[r²SCAN] wurtzite AlN doped with 4.17% Yb on the cation sites, zero pressure, single Al₄₆Yb₂N₄₈ SQS realization, lowest switching path found with all atoms free to move independently, 48 f.u. (remark: not checked against measurements): activation barrier for ferroelectric switching = 81.6 meV per formula unit
[ωB97M-V//ωB97X-D3(BJ)] the gas-phase dissociative ionization e⁻ + RhCp(C2H4)(CO) → RhCp(C2H4) + CO⁺ + 2 e⁻ (remark: not checked against measurements): minimum energy thermochemically required for the reaction at 0 K = 16.14 eV
[optB88-vdW//rev-vdW-DF2] the reaction C2H6* → 2 CH3* on Ru(10-11) (remark: not checked against measurements): reaction energy relative to isolated adsorbed species, without coadsorbate interactions = -0.49 eV
[optB88-vdW//rev-vdW-DF2] Zn(N(CH3)2)(C2H5) adsorbed on W(110) (remark: the same calculation in rev-vdW-DF2 missed its lab check on binding energies; some starts fell apart, so it may be short-lived): ΔG_ads (harmonic approximation, 200 °C, 10 Pa) = -1.42 eV, ΔG_ads (harmonic approximation, 300 °C, 10 Pa) = -1.14 eV, ΔG_ads (harmonic approximation, 400 °C, 10 Pa) = -0.86 eV
[PBEsol] layered hexagonal phase of GaN with a gadolinium cation fraction of 16.7%, constrained to stay flat, Ga₄₀Gd₈N₄₈ SQS supercell, one configuration, coherent with wurtzite (0001) at +3% biaxial strain (remark: not checked against measurements): a lattice parameter = 3.392 Å, c-axis length = 4.869 Å
[rev-vdW-DF2] SiCl(ads) on CoSi₂(111) with Si termination and a precoverage of 16.1 Si/nm², lateral cell area: 1.12 nm² (remark: this method missed its lab check on clean surfaces): formation energy w.r.t. SiH₄(g) + HCl(g) + H₂(g) = -0.84 eV, ΔE_ads relative to the clean surface (positive = weaker adsorption) = 0.63 eV
[LDA on r2SCAN+rVV10 geometries] N-site vacancy defect within a 180° ferroelectric domain wall lying in the (112̄0) plane of wurtzite AlN, armchair-type IDB, defect with net charge +3e, defect coverage of one per 107 Å², planar wall displacement (remark: not checked against measurements; uncorrected for its images' field, which can attract the wall): activation energy for the domain wall to step through the defect (easier direction) = 1.534 eV, barrier to the wall stepping through the defect in the less favourable direction = 1.534 eV, ΔE_barrier for the DW to pass the defect, overall, easier direction = 2.324 eV, overall activation energy for the domain wall to cross the defect, harder direction = 2.581 eV
[r²SCAN] N at the coincidence interface of Ir(111) with N-terminated wurtzite AlN(000-1), solute coverage 1 atom per 0.77 nm², 4:3 coincidence cell, 30° rotation, AlN strained 1% and 1% (remark: this method missed its lab check; an idealized interface, with no sites tried inside the AlN; includes a transfer of charge that parted faces wouldn't have): Rice-Wang change in cleavage work per impurity atom (negative when embrittling), impurity left on the AlN side of the cleaved interface = -1.01 eV, ΔW_sep/A, solute on the AlN fracture surface = -0.21 J/m^2
[rev-vdW-DF2//r2SCAN+rVV10] ClF₃ bound to hydroxylated α-Al₂O₃(0001), areal density of bridging OH 15.3/nm², molecularly adsorbed at 0.73 per nm² (remark: not checked against measurements): energy of adsorption, negative when adsorption is favorable = -1.24 eV
[r²SCAN] amorphous In-Ga-Zn-O (In:Ga:Zn = 3:1:2), O atom (bonded to 1 In, 1 Ga and 1 Zn; 3.59 Å from the defect) at interstitial H (charge +1; as a hydroxyl; nearest metals Zn at 2.4 Å, In at 2.7 Å, In at 2.7 Å, In at 2.7 Å and Ga at 3.4 Å) (remark: such values missed their lab check; a learned potential made the glass): oxygen-17 quadrupolar coupling C_Q = 5.13 MHz, electric-field-gradient (EFG) asymmetry η = 0.27
[PBEsol ΔSCF on r2SCAN geometries] amorphous Al2O3 between Mo(110) electrodes with 6.2 more O per nm², O atom (bonded to 2 Al at 1.73 to 1.84 Å and 1 Mg at 1.93 Å; bonded to the added Mg; 3.8 Å into the amorphous Al2O3 from the electrode's outer plane) at Mg on Al's site (2.5 Å into the amorphous Al2O3 from the electrode's outer plane) in a stack (remark: atoms' shifts narrowly missed their lab check; one small model of the interface; the stack has a lower, rebuilt form): O 1s core-level shift (CLS) referenced to the same atom in the defect-free cell = -0.87 eV, O 1s initial-state shift referenced to the same atom without the defect = -0.87 eV, final-state term of ΔEB(O 1s) relative to the same atom in the defect-free model = 0.00 eV
[rev-vdW-DF2] elementary step CH₃CH(C)NCHCNCCH₂* + O* → CH₃CH(C)NCHCNCCH* + OH* on Ni(111) (remark: not checked against measurements): reaction energy relative to isolated adsorbed species, without coadsorbate interactions = 0.10 eV
[r2SCAN+rVV10//rev-vdW-DF2] reaction Ru(dmpd)2(g) → Ru(s) + 17/2 C(s) + 11/2 CH4(g), dmpd: 2,4-dimethylpentadienyl (remark: this method missed its lab check, putting depositions too far uphill): reaction energy (electronic) = -5.77 eV, ΔG at 200 °C with each gas at 1 bar = -8.85 eV, ΔG at 300 °C with each gas at 1 bar = -9.43 eV, ΔG at 400 °C with each gas at 1 bar = -9.98 eV
[r2SCAN+rVV10] AlN (wurtzite), Mg content 25% and Ta content 12.5% of cation sites, (0001) film, in-plane biaxial strain -2%, a single quasi-random Al₃₀Mg₁₂Ta₆N₄₈ configuration: average AIM (Bader) charge of Al = 2.50 e, average AIM (Bader) charge of Ta = 2.50 e, average AIM (Bader) charge of Mg = 1.69 e, average AIM (Bader) charge of N = -2.29 e
[HSE06] H at an interstitial site in amorphous In-Ga-Zn oxide (In:Ga:Zn = 1:1:2 at. ratio), 9-site average, 1 In and 2 Zn neighboring the hydroxyl O, EF = EC, ½H₂ reference (remark: a learned potential made the glass; not checked against measurements): E_form, charge state +1 = -0.71 eV
[r²SCAN] Ti-alloyed polar Pca2₁ ZrO₂ with Ti on 9.38% of cation sites, fully relaxed (zero stress), one Zr₂₉Ti₃O₆₄ SQS realization, single ferroelectric domain, Voigt axes 1 ∥ long lattice vector and 3 ∥ P counted from fluorite (remark: not checked against measurements): stiffness coefficient C44 = 78 GPa, stiffness coefficient C55 = 61 GPa, stiffness coefficient C66 = 104 GPa
[ωB97X-D3(BJ)] gaseous benzotriazole⁻, doublet, anion of: benzotriazole (remark: more diffuse functions might bind the anion more; the ion is at best metastable): lowest Hirshfeld spin population on one N atom that bears no H = 0.07, highest Hirshfeld spin population on one N atom that bears no H = 0.33
[scalar-relativistic r2SCAN] pair of neutral Si and Hg atoms in vacuum, lowest unrestricted SCF solution located: expectation value of S² at a separation of 2 Å = 2.02, expectation value of S² at a separation of 2.2 Å = 2.01, expectation value of S² at a separation of 2.4 Å = 2.01
[PBEsol on r2SCAN+rVV10 geometries] rutile-structured TiO₂, (100) film at -2% biaxial strain, space group Pnnm, the ideal rutile cell's axes (remark: not checked against measurements): mean Ti Born charge Z* parallel to a = 6.37 e, avg. Ti Born effective charge (BEC, bb component) = 5.96 e, average dynamical effective charge of titanium in the c direction = 7.64 e, mean O Born charge Z* parallel to a = -3.18 e, avg. O Born effective charge (BEC, bb component) = -2.98 e, average dynamical effective charge of oxygen in the c direction = -3.82 e
[LAK on r2SCAN geometries] amorphous In-Ga-Zn-O (In:Ga:Zn = 2:3:1), O atom (bonded to 1 In and 2 Ga; 2.83 Å from the defect) at an O vacancy holding one H (charge -1; as H on metal; the missing O was bonded to 1 In and 2 Ga; nearest metals Ga at 1.8 Å, Ga at 1.8 Å, In at 2.1 Å, Ga at 3.6 Å and Ga at 3.6 Å) (remark: such values missed their lab check; a learned potential made the glass; it may ionize in a larger cell; metals trap two of the electrons, and in HSE06 such forms are almost never as stable as charge +1): oxygen-17 quadrupolar coupling C_Q = 4.70 MHz
[ωB97M-V/SMD//B3LYP-D4 with 12 explicit outer waters plus a DLPNO-CCSD(T) correction found without them] H⁺ release on reaction of aqueous [GeCl₃(OH)₂]⁻ with H₂O to form [GeCl₃(OH)₃]²⁻ (remark: the same calculation in ωB97M-V/SMD missed its lab check; the method's mean absolute error on like measurements is 1.9 log units): acid dissociation constant (pKa) at 25 °C = 9.6
[rev-vdW-DF2 on r2SCAN+rVV10 geometries] amorphous Ta3N5, reaction Ta-N + H2O → Ta-OH + H-N of one molecule with one Ta-N bond, at one 2.09 Å bond picked as typical, with the attacked Ta bonded to 5 N, and the leaving N to 4 Ta at angles of 97°, 99° and 148° to the bond (remark: the same calculation in r2SCAN+rVV10 missed its lab check on reaction energies; a learned potential made the glass; other bonds change too; the search is unsure in glasses with a metal; the attacked bond doesn't fully break): ΔrE relative to the infinitely separated molecule and glass, negative if exoergic = 0.15 eV
[r²SCAN] zircon-type HfSiO₄, Mn_Hf, lowest-energy configuration for each charge state (remark: not checked against measurements): ΔV_rel (q = -2, EF = EV) = 5.6 Å3, V_rel (q = -2, EF = CBM) = -2.4 Å3
[HSE06] 3C-SiC [F-43m], W on Si's site, in its lowest form at each charge (remark: not checked against measurements): (2+/+) charge transition level above the VBM = 1.10 eV, pressure coefficient of the energy separation from the VBM up to the (+2/+1) level = 6 meV/GPa, linear pressure coefficient of E_CBM − ε(+2/+1) = -9 meV/GPa